Calculated properties

Compound, Space group, System, Theory, Remark, Result
Ca6VS8, Fm-3m, -, r²SCAN, -, computed bandgap 0.00 eV
CaH2O2-II, -, -, HSE, -, computed widest gap in the density of states around E_F 6.228 eV; computed gap between the highest occupied and lowest unoccupied levels 6.228 eV
Ni9Sn2Sb, I4/mmm, "neutral Ni vacancy (site 2 of 4), 48-atom cell", GGA-PBEsol, -, density of states N(E) averaged over approximately E_F ± 0.4 eV 0.892 states/eV per atom
Nb2Pt2Se3STe4, -, two-dimensional (2D) nanosheet, r²SCAN, "doubtful: the cells may differ in a second way, such as a distortion that only some of them made, so their differences needn't come from the stated change", density of states N(E) averaged over approximately E_F ± 0.4 eV 0.425 states/eV per atom
LiGdO2, Pnma, "(100)-oriented surface, 11.3 Å slab", HSE, -, CBM depth below vacuum 2.02 eV
Sr5AgO6, C2/m, "(010)-oriented surface, 5.3 Å slab", r²SCAN, -, ⟨d_NN⟩ 2.377 Å; z_max − z_min of the slab's atomic positions 3.299 Å; closest atom–atom distance 2.300 Å
HfTaAl4, F-43m, "neutral Al monovacancy, vs. pure elements, 24 atoms/cell", r2SCAN-L, -, E_form 0.46 eV
NbPt2Pd6, C2/m, "(001) surface, 11.8 Å film", r2SCAN+D3(BJ), -, surface formation energy 2.14 J m-2
ordered MoS1.75Te0.25, P3m1, "neutral S monovacancy (site 4 of 7), vs. pure elements, 36 atoms/cell", HSE06+D3(BJ), doubtful: it includes the strain energy of another functional's geometry, E_form 4.00 eV
ordered Si0.5Ge0.5O2, C222_1, -, DFT-LDA, doubtful: it includes the strain energy of another functional's geometry, formation energy referenced to the P212121 phases of SiO2 and GeO2 13.05 meV per atom
TiMoAl4, I-4m2, "vanadium incorporated on the Mo sublattice, site fraction 1/4", r²SCAN, -, substitution energy E_sub -0.16 eV
Ga2BP3, P3m1, "neutral Ga monovacancy (site 4 of 4), vs. pure elements, 48 atoms/cell", HSE, doubtful: it includes the strain energy of another functional's geometry, E_form 4.18 eV
ordered Sc7Hf0.5Ti0.5, Amm2, "neutral Sc monovacancy (site 1 of 7), supercell size: 32 atoms", r²SCAN, -, density of states N(E) averaged over approximately E_F ± 0.4 eV 1.532 states/eV per atom
Ir3Ni, P4/mmm, "neutral antisite Ni on the Ir sublattice (next to 12 Ir), supercell size: 32 atoms", GGA-PBEsol, -, density of states N(E) averaged over approximately E_F ± 0.4 eV 1.214 states/eV per atom
Sr4SbAsBr2, P2_1/m, -, TPSSh, -, computed bandgap 1.60 eV
Ti4H7F, P-43m, -, GGA-PBEsol, -, computed bandgap 0.00 eV
CaCuIn, P-62m, "(10-10)-oriented surface, 12.7 Å slab", HSE, doubtful: it includes the strain energy of another functional's geometry, surface formation energy 0.89 J m-2
ScPd7Ge2, -, "(100) film, about 8 Å thick (on the ordered crystal's own axes), with Ni for the outermost Pd", HSE, -, computed bandgap 0.00 eV
stannite Cu2CdSnSe4, I-42m, "Ru incorporated on the Cu sublattice, site fraction 1/8", PBEsol+DMFT, -, largest long-lived d-shell local moment in the paramagnetic state 1.927 μB; max. instantaneous d moment 2.234 μB
YRu2Ga2B, P4/mmm, -, HSE, -, density of states N(E) averaged over approximately E_F ± 0.4 eV 0.261 states/eV per atom
Sr2MgIr4Ge3, P-4m2, "neutral C interstitial, vs. pure elements, 30 atoms/cell", DFT-LDA, doubtful: it includes the strain energy of another functional's geometry, E_form 1.36 eV
La5Cu4P4O4Cl2, I4/mmm, "neutral antisite Cl on the Cu sublattice, supercell size: 38 atoms", GGA-PBEsol, "doubtful: the cell, or its vacuum, may be too small for this result", density of states N(E) averaged over approximately E_F ± 0.4 eV 0.175 states/eV per atom
Ca3Pt4Zn7, P-1, "Al incorporated on the Zn sublattice (next to 3 Pt and 5 Zn), site fraction 1/14", r²SCAN, -, substitution energy E_sub -0.52 eV
Ag2SbAlTe4, I-4, "Zn substituting for Ag (site 2 of 2), 1 in 10", GGA-PBEsol, "doubtful: the moment doesn't fit the electron count, so bands are partly filled on this k-mesh", net spin magnetic moment per cell 0.740 μB; largest single-site spin moment (m_max) 0.046 μB
Ga8Te2Se5S, P1, "Bi substituting for Te (site 2 of 2), 1 in 4", vdW-DF-cx, "doubtful: the moment doesn't fit the electron count, so bands are partly filled on this k-mesh", net spin magnetic moment per cell 0.556 μB; largest single-site spin moment (m_max) 0.186 μB
Sc4InGaN2, P-6m2, "Se incorporated on the N sublattice, site fraction 1/8", r²SCAN, -, density of states N(E) averaged over approximately E_F ± 0.4 eV 0.447 states/eV per atom
ordered Hf1.5Ti0.5Ru, Amm2, -, MACE-MPA-0 (machine-learned potential), -, G_VRH 56.50 GPa; VRH-averaged elastic modulus E 151.2 GPa; highest Gamma-point phonon wavenumber of the calculated cell 227.0 cm⁻¹; formation energy referenced to the I4/mmm phases of Hf2Ru and Ti2Ru 26.25 meV per atom; VRH Poisson's ratio 0.338; longitudinal sound velocity v_l (polycrystalline) 4.353 km/s
BaSr2La4O9, R3, -, HSE, -, V/N 18.8 Å^3/atom
Gd3InO6, Cmc2_1, "neutral antisite In on the Gd sublattice (site 1 of 2), vs. pure elements, 40 atoms/cell", HSE, doubtful: it includes the strain energy of another functional's geometry, E_form 5.71 eV
BaMg2Ag4, I4/mmm, "neutral Ba monovacancy, supercell size: 28 atoms", GGA-PBEsol, -, density of states N(E) averaged over approximately E_F ± 0.4 eV 0.365 states/eV per atom
Ca2Ir2InSn3, Cm, -, PET-OMat-S (machine-learned potential), -, V/N 22.9 Å^3/atom
BaAg2SiSTe3, P1, "Sb incorporated on the S sublattice, site fraction 1/4", r²SCAN, doubtful: it includes the strain energy of another functional's geometry, substitution energy E_sub 2.28 eV